Computed values

Within DFT (PBEsol), oxygen-site nitrogen (next to 2 Zr) in Hf1 O4 Zr1 (#115) (1/16 substitution) is found to have a calculated widest gap near the Fermi level of 2.917 eV and a calculated gap between filled and empty levels of 0.263 eV.
A neutral Se-on-S antisite (site 3 of 4) in MgZn4S4Se (Cm) (30-atom cell) was studied in HSE06@PBE, where its calculated widest gap near the Fermi level equals 2.799 eV and its calculated gap between filled and empty levels equals 2.799 eV.
Within DFT (PBE), gallium-site cadmium in Ga1 In1 O6 Sc2 (#146) (1/4 substitution) is found to have a calculated widest gap near the Fermi level of 2.737 eV and a calculated gap between filled and empty levels of 0.000 eV.
Within DFT (PBEsol), a neutral vacant gallium site in hexagonal GaN (36-atom simulation cell) (remark: doubtful) is found to have a calculated widest gap near the Fermi level of 1.381 eV. As measured, undoped GaN (hexagonal, P63mc) has a band gap of 3.4 eV.